First-principles data

RPBE predicts that a (01-12)-oriented surface of Sc3AsTe2 [R-3m, No. 166] (remark: on (01−12), next to Sc) has an E_a(NH3(g) dissociative adsorption, RPBE) of 0.71 eV, a RPBE activation energy for NH3* dissociation of 1.49 eV, a transition-state energy E_TS for dissociative adsorption of NH3 with the RPBE functional of 0.708 eV and an E_ads(dissociated NH3, adjacent fragments, RPBE) of -0.60 eV.
In the lab, ZnSe (F-43m) shows a surface energy of 0.6 J/m² ((110) face, fracture energy, fracture experiments). r2SCAN gives a (331)-oriented surface of ZnSe [Fm-3m, No. 225] a surface energy σ of 0.13 J m-2.
HSE06, as a correction to r2SCAN gives a (110)-oriented surface of Y3Si6N11 [P4bm, No. 100] (remark: a learned potential puts a cut that couldn't be used 0.46 J/m² lower) an electron affinity (EA) from the HSE06 hybrid functional of -0.03 eV and an ionisation energy (IE) of the most stable crystal face calculated with HSE06 of 4.31 eV.
r2SCAN+rVV10 gives a (110)-oriented surface of Ti4Cd2N [Fd-3m, No. 227] a surface energy σ of 1.65 J m-2.